SrPd5 (10-10) on top of tetragonal BaTiO3 (110)
functional: r2SCAN+rVV10
remark: this method failed a lab check: work of separation
W_sep: 1.16 J/m^2